CdCl2-type Cl2Ni, with -2% equibiaxial strain applied parallel to (0001) | rev-vdW-DF2 | lattice constant a 3.380 Å | lattice constant c 17.20 Å [experiment: unstrained Cl2Ni (CdCl2 type, R-3m): a = 3.481, c = 17.3 Å (298 K)]
CoFe4 [C2/m, No. 12] | GGA-PBEsol (remark: doubtful) | lattice constant a 8.014 Å | lattice constant b 2.416 Å | lattice constant c 5.921 Å | density 9.392 g/cm³ | mean distance to the nearest neighbour 2.404 Å | β of the conventional cell 119.4 °
ordered PtGe0.125Si0.875 [Pm, No. 6] | GGA-PBEsol | lattice constant a 5.937 Å | lattice constant b 3.615 Å | lattice constant c 11.23 Å | β of the conventional cell 90.10 °
BaO6Ta2 [Pbam, No. 55], Cl(O) center (site 2 of 3), 4.17% Cl doping | GGA-PBEsol | lattice constant a 6.098 Å | lattice constant b 10.81 Å | lattice constant c 3.925 Å | mean distance from the doped site to its 2 nearest neighbours 2.498 Å | change in volume per atom 4.164 %
CoCuNi [P3m1, No. 156] | GGA-PBEsol | lattice constant a 2.463 Å | lattice constant c 6.100 Å | density 9.386 g/cm³ | mean distance to the nearest neighbour 2.436 Å | shortest distance between two atoms 2.422 Å
ordered Ta0.5Nb0.5As0.25P0.75 [C2, No. 5], Hf(Nb) center (site 1 of 2), 25% Hf doping | GGA-PBE | lattice constant a 4.790 Å | lattice constant b 11.59 Å | lattice constant c 4.791 Å | mean distance from the doped site to its 6 nearest neighbours 2.615 Å | change in volume per atom 1.634 %
Mg2ZnO3 [P-3m1], Ag substituting for Zn, 1 in 4 | GGA-PBEsol | lattice constant a 3.019 Å | lattice constant c 7.390 Å | mean distance from the doped site to its 6 nearest neighbours 2.248 Å | change in volume per atom 2.608 %
L12 Ni3Pd [Pm-3m, No. 221], Au(Ni) center, 8.33% Au doping | GGA-PBE | lattice constant a 3.691 Å | mean distance from the doped site to its 12 nearest neighbours 2.668 Å | change in volume per atom 3.864 %
In2Mg3O8Si [P1, No. 1] | r2SCAN meta-GGA | lattice constant a 3.277 Å | lattice constant b 5.799 Å | lattice constant c 8.551 Å
smithsonite (ZnCO3) [R-3c] | GGA-PBE | lattice constant a 4.720 Å | lattice constant c 15.26 Å [experiment: a = 4.66, c = 15.02 Å (smithsonite)]
Ga2AlPSb2 [P3m1], Se substituting for Sb (next to 1 Al and 3 Ga), 1 in 8 | r2SCAN meta-GGA | lattice constant a 4.205 Å | lattice constant c 10.19 Å | mean distance from the doped site to its 4 nearest neighbours 2.595 Å | change in volume per atom -0.614 %
h-NSc [P63/mmc, No. 194], Sb(N) center, on 1 of 16 sublattice sites | r2SCAN meta-GGA | lattice constant a 3.795 Å | lattice constant c 4.602 Å | mean distance from the doped site to its 5 nearest neighbours 2.529 Å | change in volume per atom 7.117 %